Computed values

* Mn<sub>2</sub>O(BO<sub>3</sub>) (#14), (10-1) surface, outermost layer Mn<sub>2</sub>O<sub>3</sub>B, subsurface O, from the bulk band edges: r2SCAN+U electron affinity χ 3.75 eV